[TASK on r2SCAN geometries] InGaZnO4 (R3m) with S on 2.78% of the O sites (1.4×10²¹ cm⁻³), crystal with Ga and Zn in separate layers, periodic array of neutral dopants, site beside 1 Ga and 3 Zn, at the undoped r2SCAN lattice, site symmetry m, no spin-orbit coupling (remark: not checked against measurements; another form is close in energy, and other methods may prefer it): folding-corrected conduction band slope dE/dk relative to the undoped band's, at the energy one electron per dopant would fill up to = 1, spectral weight retained by the unfolded CB at the energy that one electron per dopant would fill it to = 97 %, S-projected weight of the conduction band at the EF expected for one electron per dopant = 1.4 %, pre-doping CB weight on the replaced atom at EF for 1 e⁻ per dopant = 1.1 %